gaseous HfCl3(OAc)⁻, doublet, anion of: (acetato)trichlorohafnium by ωB97X-D3(BJ) -> Hirshfeld spin population on the acetato ligand 0.06